First-principles data

* monolayer MoSe2 on 1T-TaSe2: r²SCAN+rVV10 with HSE06 band edges (remark: this method failed a lab check: a barrier's change between two contacts, against spectra) electron barrier 1.09 eV, hole barrier 0.716 eV
* bcc W(110)/Pd5B2(11-1) stack: r²SCAN+rVV10 work of separation 4.24 J/m², shortest distance across 2.25 Å, contact potential 0.164 eV
* Sb2S3(100)/ZnAl2Se4(100) stack: r²SCAN+rVV10 work of separation 0.378 J/m², shortest distance across 2.24 Å, interface dipole -0.932 eV
* WTeSe on WSeS: HSE06 with r²SCAN's spin-orbit shift computed lower sheet's gap 1.90 eV, computed upper sheet's gap 1.49 eV